Calculated properties

compound; symmetry; theory; remark; ratio of bulk modulus to shear modulus; longitudinal acoustic velocity [km/s]; sound velocity v_T (shear mode) [km/s]; average sound velocity [km/s]; Debye temperature T_D [K]; κ_ph,min [W m-1 K-1]
PtSc6S4; Cmcm; r²SCAN; metallic, and in good metals electrons carry most of the heat; 1.80; 6.09; 3.44; 3.82; 429; 1.0
K7(P6O18)(NO3)·H2O; P1; r²SCAN; -; 1.96; 4.39; 2.42; 2.69; 328; 0.86